Calculated properties

Crystal & Space group & System & Method & Remark & E$_{seg}$ (site nearest the SF plane vs. bulk h site, negative = bound) [eV] & Minimum segregation energy near the stacking fault (bulk h-site reference, negative for binding) [eV] \\
\hline
silicon carbide & P6$_3$mc & one S atom in place of C at a (4,4) stacking fault (quadruple Shockley type) on the (0001) plane, 4H polytype, Zhdanov numbers counted towards the Si face, charge 0 & r2SCAN (VASP) & not checked against measurements; the charge may not stay on the guest; a lower structure may be missing & -0.367 & -0.605 \\